Simulation summary

SH⁻ formation from Ge(SH)2 by gas-phase DEA with loss of neutral Ge(SH) | B2GP-PLYP-D3(BJ)//ωB97X-D3(BJ) (remark: not checked against measurements) | thermochemical onset at 0 K: 1.09 eV